In5GaSb6 [Cm], bismuth-for-antimony substitution (site 4 of 6), on 1 of 18 sublattice sites
functional: DFT (LDA)
remark: doubtful: it includes the strain energy of another functional's geometry
substitution energy: 0.3 eV

Lu2Ge2O7 (lutetium digermanate) [C2/m], chlorine-for-oxygen substitution (site 3 of 3), on 1 of 21 sublattice sites
functional: hybrid DFT (HSE06)
substitution energy: 4.0 eV